| compound | space group | theory | ΔHf [eV/atom] |
|---|---|---|---|
| tetragonal NdIrAl4Si2 | No. 123 | DFT-PBE | -0.6 |
| triclinic Y2Hf5O13 | No. 1 | DFT-PBE | -3.5 |